Simulation summary

Within r²SCAN, Na2Ta4O11 (R-3c) is found to have a ΔH$_f$ of -2.99 eV atom⁻¹.